First-principles data

Crystal	Case	Theory	Remark	Result
bare rutile SnO₂(110)	ordered monolayer of the thiol C12H23F3S (R-SH → RS* + H*, R = 12,12,12-trifluorododecyl, H* on a surface anion)	BEEF-vdW on rev-vdW-DF2 geometries	this kind of calculation missed its lab check; sensitive to the slab's thickness	packing density with the lowest energy per molecule among 2.33, 3.11 and 4.66 2.33 molecules/nm²
unfunctionalized NiAl(110)	ordered monolayer of the phosphonic acid C12H27O3P (R-PO(OH)2 → RPO3* + H2, R = dodecyl)	BEEF-vdW on rev-vdW-DF2 geometries	this kind of calculation missed its lab check; at one density or more, the molecules pull a cation off the surface, and may etch it	more stable of the coverages 3.46 and 4.33 by energy per molecule 3.46 molecules/nm²